First-principles data

Within LAK on r²SCAN+rVV10 geometries, 2H-phase WS$_2$ (P63/mmc) with 1% Cl-for-S substitution (dopant concentration 3.7×10²⁰ cm⁻³) (bulk layered host, neutral dopants in periodic supercell geometry, lattice held at undoped r2SCAN+rVV10 values, site sym. m, w/o SOC) (remark: not checked against measurements; another form is close in energy, and other methods may prefer it) is found to have a share of the conduction band edge on Cl of 1.3 % and a spin splitting of the conduction band edge (minority minus majority) of 0.001 eV.